Computed values

Task: estimate the DFT (r2SCAN) result for Al7O16Sr6 (I-43d).
Answer: average vibrational frequency of the strontium atoms 137 cm^-1, average vibrational frequency of the aluminum atoms 476 cm^-1 and average vibrational frequency of the oxygen atoms 441 cm^-1

Task: estimate the DFT (r2SCAN) result for Ba3ZnTa2O9 (P-3m1).
Answer: average vibrational frequency of the barium atoms 110 cm^-1, average vibrational frequency of the zinc atoms 157 cm^-1, average vibrational frequency of the tantalum atoms 183 cm^-1 and average vibrational frequency of the oxygen atoms 399 cm^-1

Task: estimate the DFT (r2SCAN) result for CaBi2SnO8 (Cmmm).
Answer: average vibrational frequency of the calcium atoms 254 cm^-1, average vibrational frequency of the bismuth atoms 149 cm^-1, average vibrational frequency of the tin atoms 195 cm^-1 and average vibrational frequency of the oxygen atoms 405 cm^-1

Task: estimate the r²SCAN+U result for BMnO3 (C2/c).
Answer: average vibrational frequency of the manganese atoms 271 cm^-1, average vibrational frequency of the boron atoms 881 cm^-1 and average vibrational frequency of the oxygen atoms 519 cm^-1

Q: What does r²SCAN+rVV10 give for Cu3TaTe3Se (R3m)?
A: The average vibrational frequency of the copper atoms is 137 cm^-1, the average vibrational frequency of the tantalum atoms is 150 cm^-1, the average vibrational frequency of the tellurium atoms is 125 cm^-1 and the average vibrational frequency of the selenium atoms is 163 cm^-1.

Task: estimate the DFT (r2SCAN) result for PrOs2B2 (Fddd).
Answer: average vibrational frequency of the praseodymium atoms 110 cm^-1, average vibrational frequency of the osmium atoms 148 cm^-1 and average vibrational frequency of the boron atoms 543 cm^-1

Task: estimate the r²SCAN+U result for CaCoO12P4 (C2/c).
Answer: average vibrational frequency of the calcium atoms 231 cm^-1, average vibrational frequency of the cobalt atoms 200 cm^-1, average vibrational frequency of the phosphorus atoms 641 cm^-1 and average vibrational frequency of the oxygen atoms 527 cm^-1

Q: What does DFT (r2SCAN) give for MgNb2O6 (Pbcn)?
A: The average vibrational frequency of the magnesium atoms is 300 cm^-1, the average vibrational frequency of the niobium atoms is 253 cm^-1 and the average vibrational frequency of the oxygen atoms is 454 cm^-1.

Task: estimate the DFT (r2SCAN) result for B2Bi4O9 (P2_1/c).
Answer: average vibrational frequency of the bismuth atoms 103 cm^-1, average vibrational frequency of the boron atoms 873 cm^-1 and average vibrational frequency of the oxygen atoms 417 cm^-1

Q: What does DFT (r2SCAN) give for Ga5Pd (I4/mcm)?
A: The average vibrational frequency of the palladium atoms is 129 cm^-1 and the average vibrational frequency of the gallium atoms is 123 cm^-1.

Task: estimate the r²SCAN+rVV10 result for C2H10N2O12S4Zn3 (C2/c).
Answer: average vibrational frequency of the nitrogen atoms 716 cm^-1, average vibrational frequency of the hydrogen atoms 1766 cm^-1, average vibrational frequency of the zinc atoms 173 cm^-1, average vibrational frequency of the carbon atoms 831 cm^-1, average vibrational frequency of the sulfur atoms 496 cm^-1 and average vibrational frequency of the oxygen atoms 454 cm^-1

Q: What does DFT (r2SCAN) give for Si6Sr (Cmcm)?
A: The average vibrational frequency of the strontium atoms is 100 cm^-1 and the average vibrational frequency of the silicon atoms is 279 cm^-1.

Task: estimate the DFT (r2SCAN) result for Al2InP3 (Cc).
Answer: average vibrational frequency of the indium atoms 124 cm^-1, average vibrational frequency of the aluminum atoms 307 cm^-1 and average vibrational frequency of the phosphorus atoms 301 cm^-1

Task: estimate the DFT (r2SCAN) result for BaO6SiTe (P312).
Answer: average vibrational frequency of the barium atoms 98 cm^-1, average vibrational frequency of the silicon atoms 484 cm^-1, average vibrational frequency of the tellurium atoms 264 cm^-1 and average vibrational frequency of the oxygen atoms 496 cm^-1

Task: estimate the r²SCAN+rVV10 result for AsCuTe3 (Cmc2_1).
Answer: average vibrational frequency of the copper atoms 134 cm^-1, average vibrational frequency of the arsenic atoms 104 cm^-1 and average vibrational frequency of the tellurium atoms 101 cm^-1

Task: estimate the DFT (r2SCAN) result for Ba2N2O12Si6Sr (P-3).
Answer: average vibrational frequency of the barium atoms 88 cm^-1, average vibrational frequency of the strontium atoms 118 cm^-1, average vibrational frequency of the silicon atoms 584 cm^-1, average vibrational frequency of the oxygen atoms 493 cm^-1 and average vibrational frequency of the nitrogen atoms 705 cm^-1

Q: What does r²SCAN+rVV10 give for Cu2MgSnTe4 (I-4)?
A: The average vibrational frequency of the copper atoms is 123 cm^-1, the average vibrational frequency of the magnesium atoms is 234 cm^-1, the average vibrational frequency of the tin atoms is 127 cm^-1 and the average vibrational frequency of the tellurium atoms is 109 cm^-1.

Q: What does DFT (r2SCAN) give for Li4Be3(PO4)3Cl (P-43n)?
A: The average vibrational frequency of the lithium atoms is 374 cm^-1, the average vibrational frequency of the beryllium atoms is 685 cm^-1, the average vibrational frequency of the phosphorus atoms is 661 cm^-1, the average vibrational frequency of the oxygen atoms is 553 cm^-1 and the average vibrational frequency of the chlorine atoms is 135 cm^-1.

Q: What does DFT (r2SCAN) give for CdSnYb (P-62m)?
A: The average vibrational frequency of the ytterbium atoms is 73 cm^-1, the average vibrational frequency of the cadmium atoms is 88 cm^-1 and the average vibrational frequency of the tin atoms is 111 cm^-1.

Q: What does DFT (r2SCAN) give for Fe3O3Se2Sr2 (Pbam)?
A: The average vibrational frequency of the strontium atoms is 128 cm^-1, the average vibrational frequency of the iron atoms is 169 cm^-1, the average vibrational frequency of the oxygen atoms is 348 cm^-1 and the average vibrational frequency of the selenium atoms is 141 cm^-1.

Task: estimate the r²SCAN+U+rVV10 result for ZnMn3O7·3H2O (R-3).
Answer: average vibrational frequency of the zinc atoms 165 cm^-1, average vibrational frequency of the manganese atoms 347 cm^-1, average vibrational frequency of the oxygen atoms 470 cm^-1 and average vibrational frequency of the hydrogen atoms 1664 cm^-1

Q: What does r²SCAN+rVV10 give for AgAlSTe (Cc)?
A: The average vibrational frequency of the silver atoms is 73 cm^-1, the average vibrational frequency of the aluminum atoms is 302 cm^-1, the average vibrational frequency of the tellurium atoms is 112 cm^-1 and the average vibrational frequency of the sulfur atoms is 255 cm^-1.

Q: What does DFT (r2SCAN) give for Ca2O4Pt (Cmmm)?
A: The average vibrational frequency of the calcium atoms is 233 cm^-1, the average vibrational frequency of the platinum atoms is 184 cm^-1 and the average vibrational frequency of the oxygen atoms is 442 cm^-1.

Q: What does DFT (r2SCAN) give for LaNbO12P2S (Cc)?
A: The average vibrational frequency of the lanthanum atoms is 138 cm^-1, the average vibrational frequency of the niobium atoms is 263 cm^-1, the average vibrational frequency of the phosphorus atoms is 636 cm^-1, the average vibrational frequency of the sulfur atoms is 692 cm^-1 and the average vibrational frequency of the oxygen atoms is 493 cm^-1.